Relaxed structures from a DFT study of the reaction SiH3CH3* → CH3* + SiH3* on Si-terminated Mo3Si(110) precovered with 7.4 CH3 per nm²

They can include metastable forms and reference structures, such as a clean host or a free molecule. Learned potentials proposed many of the starting structures, and made any amorphous part.

A slab (C10H30Mo48Si24), relaxed in rev-vdW-DF2 with the first 32 atoms held:
112
Lattice="11.9807 0 0 -3.9936 11.2955 0 0 0 22.5" pbc="T T F"
Si 5.99 0 6
Si 9.984 1.412 6
Si 1.997 2.824 6
Si 5.99 4.236 6
Si -1.997 5.648 6
Si 1.997 7.06 6
Si 5.99 8.472 6
Si -1.997 9.884 6
Mo 0.499 0.706 6.865
Mo 3.494 0.706 6.865
Mo -0.499 3.53 6.865
Mo 8.486 3.53 6.865
Mo 4.493 6.354 6.865
Mo 7.488 6.354 6.865
Mo 0.499 9.178 6.865
Mo 3.494 9.178 6.865
Mo 7.987 0.706 7.729
Mo 5.99 2.118 7.729
Mo 3.994 3.53 7.729
Mo 1.997 4.942 7.729
Mo 0 6.354 7.729
Mo -1.997 7.766 7.729
Mo 7.987 9.178 7.729
Mo 5.99 10.589 7.729
Mo 1.498 2.118 8.594
Mo 10.483 2.118 8.594
Mo 6.489 4.942 8.594
Mo 9.485 4.942 8.594
Mo 2.496 7.766 8.594
Mo 5.491 7.766 8.594
Mo -1.498 10.589 8.594
Mo 1.498 10.589 8.594
Si 4.005 1.411 9.412
Si 7.968 2.83 9.429
Si -0.006 4.229 9.42
Si 4.011 5.63 9.443
Si 8.003 7.069 9.422
Si -0.012 8.476 9.425
Si 3.979 9.897 9.427
Si -3.983 11.287 9.442
Mo 9.425 0.662 10.315
Mo 2.562 3.582 10.35
Mo 1.458 6.271 10.284
Mo -1.472 6.408 10.346
Mo 6.547 9.223 10.324
Mo 6.525 0.815 10.4
Mo 5.45 3.445 10.385
Mo -2.537 9.104 10.385
Mo 2.003 0.734 11.142
Mo 0.002 2.132 11.078
Mo 9.982 3.514 11.131
Mo 6.015 6.398 11.099
Mo 3.999 7.763 11.103
Mo 1.985 9.157 11.095
Mo 0.003 10.607 11.111
Mo 8.002 4.951 11.152
Mo 4.456 10.505 11.948
Mo 0.442 4.886 12.001
Mo 3.537 5.067 12.033
Mo -0.423 7.827 11.991
Mo 7.554 10.658 11.99
Mo 4.322 1.922 12.171
Mo 7.671 2.338 12.21
Mo 8.354 7.592 12.185
Si 6.013 4.264 12.71
Si 1.943 7.002 12.668
Si 10.008 1.364 12.773
Si 1.95 2.854 12.805
Si -1.97 5.633 12.842
Si 5.964 8.511 12.828
Si -2.002 9.931 12.772
Si 1.975 11.235 12.751
C 5.275 4.924 14.344
H 4.211 5.278 14.276
C 4.294 1.942 14.38
C 7.718 2.355 14.436
C 8.368 7.649 14.414
H 11.521 0.272 14.494
C 10.645 0.955 14.539
C 2.324 10.633 14.535
C 1.419 3.049 14.639
H 5.856 5.811 14.623
C -1.513 9.873 14.62
H 3.655 1.088 14.654
H 8.561 3.013 14.697
H 0.412 3.486 14.691
H 10.468 4.069 14.747
C 10.113 5.106 14.686
H 7.74 6.782 14.688
H 4.261 8.235 14.652
C 5.335 8.468 14.653
H 1.764 9.694 14.664
H 3.391 10.407 14.69
H 5.277 1.784 14.833
H -0.777 10.664 14.807
H 7.914 1.379 14.896
H 3.853 2.821 14.855
H 6.83 2.772 14.926
H -2.633 7.497 14.878
H 7.924 8.544 14.866
H -1.043 8.91 14.88
H 9.861 0.452 15.123
H 10.975 1.852 15.082
H 5.485 9.449 15.13
H 1.398 2.074 15.151
H 2.1 3.721 15.18
H 5.296 4.184 15.153
H 9.132 5.162 15.178
H -1.163 5.749 15.235
H 6.011 0.061 15.302
H 5.859 7.725 15.268
H -2.38 10.015 15.282
